Task: estimate the rev-vdW-DF2 result for the band of the Ge-H stretch of GeH2 bonded to C and Si (the lower in wavenumber of 2 such; one mode per cell) at the reacting site after the step GeH3CH3(g) → GeH2CH3* + H* (at the two atoms of one dimer (bare Si and bare Si)) on bare Si(001)-2×1 (2.4 nm² cell) (remark: the product may have lower forms).
Answer: harmonic wavenumber 2001 cm-1

Q: What does ωB97M-V//ωB97X-D3(BJ) give for gaseous MnCp(C2H4)(CO)2⁺ (doublet, cation of: dicarbonyl(cyclopentadienyl)(ethylene)manganese)?
A: The electronic energy of the sextet relative to the doublet is 0.59 eV.

Q: What does ωB97M-V//ωB97X-D3(BJ) give for the reactant complex of the gas-phase protolysis WOF4 + CH3CH2OH → WO(CH3CH2O)F3 + HF (singlet) (remark: not checked against measurements)?
A: The enthalpy at 298 K relative to the separated reactants is -91.2 kJ/mol.

Q: What does DFT (r2SCAN) give for an In atom (with a share of the trapped electrons; neighbours O at 2.15, 2.31 and 2.47 Å; nearest metal In at 2.91 Å; 2.2 Å from the defect) at an O vacancy holding one H (charge -1; as H on metal; the missing O was bonded to 4 In; nearest metals In at 2.0 Å, In at 2.2 Å, In at 2.3 Å, In at 2.4 Å and Zn at 3.3 Å) in In-Zn-O in the amorphous phase (In:Zn at. ratio 5:1) (remark: such values missed their lab check, which had only other elements; a learned potential made the glass; it may ionize in a larger cell; metals trap two of the electrons, and in HSE06 such forms are almost never as stable as charge +1)?
A: The quadrupole coupling C_Q of ¹¹⁵In is -347 MHz and the field-gradient asymmetry η is 0.57.

Task: estimate the PBEsol on rescaled r2SCAN geometries result for an isolated 1.68 nm thick (100) slab of PtSi (Pnma, no. 62) (24 atomic layers, both faces Si-terminated and cut 0.96 Å above the next Pt layer) (remark: this method missed its lab check on elements' work functions).
Answer: work function 5.03 eV

Task: estimate the r2SCAN with HSE06 band edges result for a Moᵢ center in Zn₂SnO₄ (P4₁22, no. 91) (remark: a lower state may be missing; the guest may have taken a host atom's site; an unsure finite-size correction).
Answer: zero phonon line (hole capture at charge +3) 1.82 eV, relaxation energy (hole capture at charge +3) 0.79 eV, mean phonon energy (hole capture at charge +3) 64 meV, lower bound on the Huang Rhys factor (hole capture at charge +3) 12.4, classical barrier to nonradiative capture (hole capture at charge +3) 0.34 eV and emission width at 300 K (hole capture at charge +3) 0.58 eV

Task: estimate the optB86b-vdW on r2SCAN geometries result for vacancy-mediated Cr diffusion in Ni₂Si (Pnma, no. 62) (on Ni's site, paired with a vacancy of Ni, axes b < a < c).
Answer: magnetic moment of Cr (at the transition state) 1.50 μB

Task: estimate the HSE06-D3(BJ)//r2SCAN+rVV10 result for the ligand transfer F* + Ga(CH3)3 → CH3* + GaF(CH3)2, which hands CH3 to a top Al atom (originally bonded to 6 F) on α-AlF3(01-12) at its sixfold site (1.92 nm² cell) (remark: r2SCAN+rVV10 missed its lab check on barriers; a higher saddle may lie on the way; the barrier may be largely the molecule's release from another site; the saddle may be that of another motion).
Answer: activation barrier (from the adsorbed state) 1.40 eV, transition-state energy (relative to the separated reactants) 0.05 eV and reverse barrier (from the adsorbed products) 1.54 eV

Task: estimate the DFT (r2SCAN) result for the (P_Si–Sn_Si) defect complex in alpha-quartz SiO₂ (P3₂21, no. 154) (in its lowest form at each charge) (remark: the supercell may bias an open shell's anisotropy; not checked against measurements).
Answer: lowest principal value of the elastic dipole (positive if it expands the crystal) (charge 0) -1.5 eV, middle principal value of the elastic dipole (positive if it expands the crystal) (charge 0) 4.5 eV and highest principal value of the elastic dipole (positive if it expands the crystal) (charge 0) 9.8 eV

Q: What does hybrid DFT (HSE06) give for an O vacancy with added 2 H near the interface of orthorhombic Hf0.5Zr0.5O2(100) on amorphous SiO2 (0.3 Å into the orthorhombic Hf0.5Zr0.5O2 from interface 1) (remark: one site in one model; its depth differs with its charge; this method missed its lab check)?
A: The transition level above valence band of orthorhombic Hf0.5Zr0.5O2 (+2/0) is 3.89 eV.

Q: What does DFT (r2SCAN) give for a free-standing 1.17 nm thick (010) film of NiSi (Pnma) (7 atomic layers, with 3.5 Cl atoms/nm² adsorbed in an ordered layer on the top face) (remark: this method missed its lab check on elements' work functions)?
A: The work function (mean of the top and bottom faces) is 4.97 eV.

Task: estimate the RPBE//rev-vdW-DF2 result for COOH on Rh(111) + 2.5 Me-amd/nm² precoverage (1.57 nm² cell, Me-amd: N,N'-dimethylacetamidinate) (remark: the same calculation in rev-vdW-DF2 missed its lab check on clean surfaces; the clean surface's cell may differ in width).
Answer: change in adsorption energy from the clean surface (positive if weaker) 0.10 eV

Task: estimate the DFT (r2SCAN) result for a Nb_Mg center in rocksalt MgO (charge +3) (remark: such values missed their lab check).
Answer: initial-state O 1s binding-energy shift from the perfect crystal (mean over 6 atoms 2.0 Å from the defect's centre) 2.82 eV

Task: estimate the HSE06-D3(BJ)//r2SCAN+rVV10 result for the reaction C2H5* + H* → C2H6(g) (recombinative desorption) at a threefold atom at the trench's edge and the dimer atom that it bears (In-C2H5 and As-H) on β2 phase of the otherwise clean InAs(001)-(2×4) surface (2.96 nm² cell) (remark: not checked against measurements).
Answer: reaction energy (to the separated products) -0.19 eV, reaction energy (to the adsorbed products, before desorption) -0.56 eV and desorption energy of the gaseous product 0.37 eV

Task: estimate the BEEF-vdW on rev-vdW-DF2 geometries result for an ordered monolayer of the phosphonic acid C4H11O3P (R-PO(OH)2 → RPO3H* + H*, R = butyl, H* on a surface anion) on bare (101̄0)-oriented AlN surface (remark: this kind of calculation missed its lab check; at one density or more, protons moved, so the layer isn't quite the equation's product; at one density or more, the molecules pull a cation off the surface, and may etch it).
Answer: packing density with the lowest energy per molecule (out of 2.59, 3.24 and 4.32) 3.24 molecules/nm²

Q: What does r2SCAN with semicore states give for an O atom (bonded to 3 Ga at 1.80 to 2.01 Å) in In-Ga-O in the amorphous phase (In:Ga at. ratio 1:5) (defect-free, quenched sample 7) (remark: such values missed their lab check; a learned potential made the glass)?
A: The quadrupole coupling C_Q of ¹⁷O is 5.75 MHz.

Task: estimate the r2SCAN with semicore states result for an O atom (bonded to 3 Ga at 1.82 to 1.98 Å) (the lower in coupling of 2 such) in amorphous Ga₂O₃ (a-Ga₂O₃) (defect-free, quenched sample 5) (remark: such values missed their lab check; a learned potential made the glass).
Answer: quadrupole coupling C_Q of ¹⁷O 4.60 MHz

Task: estimate the HSE06 on r2SCAN geometries result for W_Si at the Si core of the 90° Shockley partial dislocation in SiC (F4̄3m, no. 216) (Burgers vector 1/6⟨112⟩, line along ⟨110⟩, glide plane (111), core structure: glide set, with the double-period reconstruction, one defect per 12.3 Å of line) (remark: not checked against measurements).
Answer: most stable charge state (at the core, Fermi level at mid-gap) 1 e, most stable charge state (in the bulk, Fermi level at mid-gap) 1 e, transition level above the bulk valence band (+2/+1, at the core) 0.74 eV, transition level above the bulk valence band (+1/0, at the core) 1.52 eV, transition level above the bulk valence band (+2/+1, in the bulk) 1.10 eV and transition level above the bulk valence band (+1/0, in the bulk) 1.76 eV

Task: estimate the DFT (r2SCAN) result for an In atom (bonded to 5 O; 2.65 Å from the defect) at interstitial H (charge +1; as a hydroxyl; nearest metals Zn at 2.5 Å, In at 2.7 Å, Zn at 3.0 Å, Zn at 3.1 Å and Ga at 3.4 Å) in low-density a-InGaZnO₄ (ρ = 5.24 g/cm³) (remark: such values missed their lab check, which had only other elements; a learned potential made the glass; includes a lasting rearrangement of the glass).
Answer: quadrupole coupling C_Q of ¹¹⁵In -196 MHz and field-gradient asymmetry η 0.48

Task: estimate the transition-state theory on r2SCAN+rVV10 with RPBE's prefactor result for a single Hf adatom at an A step (with a square microfacet) of Co(0001) (remark: this method missed its lab check on barriers; only a scale, as the barrier is under 3 kT).
Answer: rate per path of hopping on the terrace (400 °C) 1.4e+11 s⁻¹

Task: estimate the LAK on r2SCAN geometries result for the nearest metal to an H on metal at interstitial H (charge -1) in amorphous In-Ga-Zn-O (In:Ga:Zn = 1:1:2) (remark: such values missed their lab check; a learned potential made the glass; some sites include a lasting rearrangement of the glass; most sites probably have a lower form).
Answer: size of the quadrupole coupling C_Q of ⁶⁷Zn (mean over 22 sites where that is Zn) 21.3 MHz, size of the quadrupole coupling C_Q of ⁶⁷Zn (lowest of 22 sites where that is Zn) 6.0 MHz, size of the quadrupole coupling C_Q of ⁶⁷Zn (highest of 22 sites where that is Zn) 44.8 MHz, scatter (1σ) of the size of the quadrupole coupling C_Q of ⁶⁷Zn (over 22 sites where that is Zn) 9.5 MHz, size of the quadrupole coupling C_Q of ⁶⁷Zn (mean over the 16 sites where it's bonded to 3 O and 1 H) 22.4 MHz and size of the quadrupole coupling C_Q of ⁶⁷Zn (mean over the 5 sites where it's bonded to 4 O and 1 H) 19.4 MHz

Q: What does r2SCAN+rVV10 give for C/O co-substituted wurtzite-type Al₀.₆₇Sc₀.₃₃N with anion fractions x_C = 2.08% and x_O = 2.08% (stress-free, one quasi-random Al32Sc16CN46O cell, lowest unconstrained path found for polarization reversal in 48 formula units) (remark: not checked against measurements)?
A: The switching barrier is 65.7 meV per formula unit.

Q: What does DFT (r2SCAN) give for Cd-substituted GaSb (F-43m, 3.12% Cd occupancy on the Ga site, 5.5×10²⁰ cm⁻³) (periodic array of neutral dopants, at the undoped r2SCAN+rVV10 lattice, no spin-orbit coupling) (remark: the same calculation in HSE06 missed its lab check)?
A: The theoretical change in the band gap on doping (between the host-like band edges) is -0.025 eV.

Task: estimate the ωB97X-D3(BJ) result for the transition state of the gas-phase protolysis Pt(MeCp)(CH3)Cl2 + HCl → Pt(MeCp)Cl3 + CH4 (singlet path, step 1 of 2).
Answer: H-C distance (bond that the reaction forms) 1.23 Å and H-C Mayer bond order (bond that the reaction forms) 0.56

Task: estimate the optB88-vdW//rev-vdW-DF2 result for NiCp(NO) adsorbed on Al/Ni-terminated NiAl(110) precovered with 3.0 (Cp) per nm² (1.64 nm² cell) (remark: the same calculation in rev-vdW-DF2 missed its lab check on clean surfaces; the clean surface's cell may differ in width).
Answer: change in adsorption energy from the clean surface (positive if weaker) 0.30 eV

Q: What does r2SCAN+rVV10 give for the reaction AlMe3 → AlMe2* + Me* (dissociative adsorption) on Ru(0001) with a 0.25 ML p(2×2) O overlayer in hcp hollow sites (1.01 nm² cell) (remark: this method missed its lab check on barriers; a barrierless path may exist; a higher saddle may lie on the way; the saddle covers only a later part of the step; the saddle covers only part of the step)?
A: The reverse barrier is 0.52 eV.

Task: estimate the hybrid DFT (HSE06) result for an O dangling bond (backed by one Si) with added CH3 near the interface of SiO2 on Si0.75Ge0.25(001) strained to Si (5.4 Å into the amorphous SiO2 from interface 1) (remark: one site in one model; the site was built around H, so may be tight; a lower structure may be missing; not checked against measurements).
Answer: passivation reaction energy (negative if exothermic) exchanging atoms with graphite and H2 molecules (Fermi level at mid-gap of Si0.75Ge0.25) -2.15 eV and passivation reaction energy (negative if exothermic) from CH4, releasing 1/2 H2 (Fermi level at mid-gap of Si0.75Ge0.25) -0.78 eV

Q: What does DD-PBE0 on HSE06 geometries give for Si on Y's site next to Si on Y's site in cubic Y2O3 (Ia-3) (charge +1, spin 1/2, on the Y site with 6 O at a mean 2.28 Å and the Y site with 6 O at a mean 2.28 Å, about C1 symmetry, nucleus: Si with 4 O at 1.66 to 1.69 Å, part of the defect, 3.78 Å from the atom with the most spin) (remark: this charge is never the stable one; the isotropic part lacks core polarization)?
A: The isotropic ²⁹Si hyperfine coupling a is -22.8 MHz and the axial ²⁹Si hyperfine coupling b (A∥ = a + 2b) is -0.77 MHz.

Q: What does RPBE ΔSCF on r2SCAN+rVV10 geometries give for a surface Ti atom (bonded to 3 N, and to O of the adsorbate; level with the adsorbate-free surface's top heavy atom; one of 6 alike) beside reacted RuO4 (split into Ru (on Ti) and 4 × O (on Ti)) on bare TiN(111), ending in Ti (coverage 1.08 per nm²) (remark: its lab check passed, but had no case like this; its calibration, in a metal, may not carry over; other products may be lower)?
A: The core-level Ti 2p3/2 binding energy (from the Fermi level, calibrated to one measured line) is 454.46 eV.

Q: What does ωB97M-V//ωB97X-D3(BJ) give for the gas-phase dissociative ionization e⁻ + Ti(OMe)3(SMe) → Ti(OMe)3 + SMe⁺ (rearranged) + 2 e⁻ (remark: not checked against measurements)?
A: The thermochemical threshold energy at 0 K is 10.57 eV.

Task: estimate the r2SCAN+rVV10 on rescaled r2SCAN geometries result for a Bᵢ center in TaN (P6̄2m, no. 189) (most stable site, B taken from α-rhombohedral B) (remark: not checked against measurements).
Answer: solution energy (without zero-point energy) 3.41 eV

Task: estimate the binary-encounter-Bethe (BEB) theory on Hartree-Fock orbitals with an ωB97M-V threshold result for gaseous TiH(iPr)3 (name: hydridotriisopropyltitanium) (remark: not checked against measurements).
Answer: total electron-impact ionization cross section at 70 eV 28.6 Å², total electron-impact ionization cross section at 100 eV 27.8 Å², total electron-impact ionization cross section at 200 eV 22.0 Å², total electron-impact ionization cross section at 500 eV 12.9 Å² and total electron-impact ionization cross section at 1000 eV 7.79 Å²